LaRuGe (P63/mmc)
functional: r²SCAN
ρ(300 K): 54.1 uOhm cm